Q: What does HSE06 give for GaGeNaS2Se2 in C2?
A: The mixing energy relative to NaGaGeS4 and NaGaGeSe4 in the I-4 structure is -1.5 meV/atom.